Task: estimate the r2SCAN result for Y3Ni in Pnma.
Answer: crystallographic density D$_{x}$ 5.06 g cm⁻³, energy relative to competing phases -10 meV per atom, energy of cohesion 4.46 eV/atom and DOS(E$_{F}$) 0.95 per eV per atom

Q: What does r2SCAN+rVV10 give for Co5Ni in P-62m?
A: The crystallographic density D$_{x}$ is 9.32 g cm⁻³, the energy relative to competing phases is 21 meV per atom, the energy of cohesion is 4.97 eV/atom and the DOS(E$_{F}$) is 0.83 per eV per atom.

Q: What does r2SCAN give for PrCuS2 in P21/c?
A: The crystallographic density D$_{x}$ is 5.49 g cm⁻³ and the energy relative to competing phases is -32 meV per atom.

Q: What does r2SCAN give for β-dirubidium carbonate?
A: The crystallographic density D$_{x}$ is 3.45 g cm⁻³, the energy relative to competing phases is -284 meV per atom and the energy of cohesion is 4.82 eV/atom.
As measured, Rb2CO3 (P21/c) has a density of 3.47 g/cm³.

Task: estimate the r2SCAN result for Ni3ZnB2 in C2/m.
Answer: crystallographic density D$_{x}$ 7.93 g cm⁻³, energy relative to competing phases -14 meV per atom, energy of cohesion 4.93 eV/atom and DOS(E$_{F}$) 0.31 per eV per atom

Task: estimate the r2SCAN+rVV10 result for Cu2CdSnTe2S2 in C2.
Answer: crystallographic density D$_{x}$ 5.62 g cm⁻³, energy relative to competing phases 36 meV per atom and energy of cohesion 3.39 eV/atom

Q: What does r2SCAN give for Rb$_{6}$OBr$_{4}$ in R-3c?
A: The crystallographic density D$_{x}$ is 3.44 g cm⁻³, the energy relative to competing phases is -14 meV per atom and the energy of cohesion is 2.91 eV/atom.

Q: What does r2SCAN give for MnIn$_{31}$P$_{32}$ in P-43m?
A: The crystallographic density D$_{x}$ is 4.67 g cm⁻³, the energy relative to competing phases is 17 meV per atom, the energy of cohesion is 3.27 eV/atom and the DOS(E$_{F}$) is 0.13 per eV per atom.

Task: estimate the r2SCAN+rVV10 result for rock-salt LaS in Fm-3m (no spin).
Answer: crystallographic density D$_{x}$ 5.63 g cm⁻³, energy of cohesion 6.12 eV/atom and DOS(E$_{F}$) 0.574 per eV per atom
Measurements on LaS (Fm-3m) find a density of 5.61 g/cm³ (x-ray) and a cohesive energy of 281.16 kcal/mol.

Task: estimate the r2SCAN result for Hf$_{2}$ZrC$_{2}$ in C2/m.
Answer: crystallographic density D$_{x}$ 10.33 g cm⁻³, energy relative to competing phases -1 meV per atom, energy of cohesion 7.68 eV/atom and DOS(E$_{F}$) 0.35 per eV per atom

Q: What does r2SCAN give for Cu$_{4}$TiTe$_{4}$ in R3m?
A: The crystallographic density D$_{x}$ is 6.37 g cm⁻³, the energy relative to competing phases is -2 meV per atom and the energy of cohesion is 3.61 eV/atom.

Q: What does r2SCAN+rVV10 give for Na$_{3}$SnTaSi$_{3}$O$_{12}$ in Cc?
A: The crystallographic density D$_{x}$ is 4.20 g cm⁻³, the energy relative to competing phases is 31 meV per atom and the energy of cohesion is 5.90 eV/atom.

Task: estimate the r2SCAN+rVV10 result for K$_{2}$Sc$_{3}$Te$_{6}$ in C2/m.
Answer: crystallographic density D$_{x}$ 4.37 g cm⁻³, energy relative to competing phases 32 meV per atom, energy of cohesion 4.04 eV/atom and DOS(E$_{F}$) 0.18 per eV per atom

Q: What does r2SCAN give for Ti$_{5}$Zn$_{2}$Al in P4/mmm?
A: The crystallographic density D$_{x}$ is 5.10 g cm⁻³, the energy relative to competing phases is 31 meV per atom, the energy of cohesion is 3.98 eV/atom and the DOS(E$_{F}$) is 0.55 per eV per atom.

Task: estimate the r2SCAN result for VAl in Cmmm.
Answer: crystallographic density D$_{x}$ 4.45 g cm⁻³, energy of cohesion 4.44 eV/atom and DOS(E$_{F}$) 0.37 per eV per atom

Q: What does r2SCAN+rVV10 give for RbYTe$_{2}$ in P6$_{3}$/mmc?
A: The crystallographic density D$_{x}$ is 4.85 g cm⁻³, the energy relative to competing phases is -137 meV per atom and the energy of cohesion is 4.20 eV/atom.

Q: What does r2SCAN+rVV10 give for Ho$_{3}$CBi in Pm-3m?
A: The crystallographic density D$_{x}$ is 10.43 g cm⁻³, the energy relative to competing phases is 7 meV per atom and the DOS(E$_{F}$) is 0.54 per eV per atom.

Q: What does r2SCAN give for Y$_{5}$Ta$_{2}$O$_{12}$ in C2/m?
A: The crystallographic density D$_{x}$ is 6.51 g cm⁻³, the energy relative to competing phases is 37 meV per atom, the energy of cohesion is 7.35 eV/atom and the DOS(E$_{F}$) is 0.06 per eV per atom.

Q: What does r2SCAN+U give for orthorhombic lanthanum orthochromite?
A: The crystallographic density D$_{x}$ is 6.73 g cm⁻³ and the energy relative to competing phases is -127 meV per atom.
As measured, it has a density of 6.65 g/cm³ (theoretical full density).

Q: What does r2SCAN give for Sr$_{2}$SiS$_{4}$ in P2$_{1}$/m?
A: The crystallographic density D$_{x}$ is 3.19 g cm⁻³ and the energy of cohesion is 4.69 eV/atom.
As measured, it has a density of 3.18 g/cm³ (monoclinic, direct density measurement).

Task: estimate the r2SCAN result for Co3S4 in Fd-3m.
Answer: crystallographic density D$_{x}$ 4.81 g cm⁻³, energy relative to competing phases -43 meV per atom and energy of cohesion 4.25 eV/atom
In the lab, it shows a density of 4.877 g/cm³ (linnaeite, 298 K, X-ray cell volume).

Task: estimate the r2SCAN result for ZnV$_{2}$O$_{4}$ in Fd-3m.
Answer: crystallographic density D$_{x}$ 5.26 g cm⁻³, energy relative to competing phases -38 meV per atom and energy of cohesion 5.57 eV/atom
As measured, ZnV2O4 (Fd-3m) has a density of 5.16 g/cm³ (spinel, X-ray density).

Q: What does r2SCAN give for HfTiCu in P4/nmm?
A: The crystallographic density D$_{x}$ is 9.54 g cm⁻³, the energy relative to competing phases is 11 meV per atom, the energy of cohesion is 5.10 eV/atom and the DOS(E$_{F}$) is 0.47 per eV per atom.

Q: What does r2SCAN give for CdGa$_{10}$O$_{16}$ in R3m?
A: The crystallographic density D$_{x}$ is 6.11 g cm⁻³, the energy relative to competing phases is 27 meV per atom and the energy of cohesion is 4.74 eV/atom.

Task: estimate the optB88-vdW result for zirconium tritelluride in P2$_{1}$/m.
Answer: crystallographic density D$_{x}$ 6.56 g cm⁻³, energy relative to competing phases -17 meV per atom and DOS(E$_{F}$) 0.33 per eV per atom
Experimentally, it has a density of 6.97 g/cm³.

Q: What does r2SCAN give for Sr$_{14}$Sn$_{3}$As$_{12}$ in R3?
A: The crystallographic density D$_{x}$ is 4.77 g cm⁻³, the energy relative to competing phases is -22 meV per atom and the energy of cohesion is 3.61 eV/atom.

Task: estimate the r2SCAN+rVV10 result for YMg$_{3}$Ni in P2$_{1}$/m.
Answer: crystallographic density D$_{x}$ 3.48 g cm⁻³, energy relative to competing phases 24 meV per atom, energy of cohesion 3.08 eV/atom and DOS(E$_{F}$) 0.41 per eV per atom

Task: estimate the r2SCAN+rVV10 result for Zr$_{4}$CN$_{3}$ in R-3m.
Answer: crystallographic density D$_{x}$ 7.09 g cm⁻³, energy relative to competing phases 14 meV per atom, energy of cohesion 7.55 eV/atom and DOS(E$_{F}$) 0.29 per eV per atom

Task: estimate the r2SCAN result for Sr$_{3}$Ga$_{2}$O$_{6}$ in R-3.
Answer: crystallographic density D$_{x}$ 4.63 g cm⁻³, energy relative to competing phases 46 meV per atom and energy of cohesion 5.15 eV/atom

Q: What does r2SCAN give for CdAlSbS in R3m?
A: The crystallographic density D$_{x}$ is 4.45 g cm⁻³, the energy relative to competing phases is 18 meV per atom and the energy of cohesion is 3.12 eV/atom.

Task: estimate the r2SCAN result for MnNb$_{3}$S$_{6}$ in P6$_{3}$22.
Answer: crystallographic density D$_{x}$ 4.73 g cm⁻³, energy relative to competing phases -17 meV per atom, energy of cohesion 5.35 eV/atom and DOS(E$_{F}$) 0.33 per eV per atom
Measurements on it find a density of 4.78 g/cm³ (X-ray).

Q: What does r2SCAN give for ordered Cd$_{0.25}$Zn$_{0.75}$S in I-42m?
A: The crystallographic density D$_{x}$ is 4.34 g cm⁻³, the energy relative to competing phases is 11 meV per atom and the energy of cohesion is 3.09 eV/atom.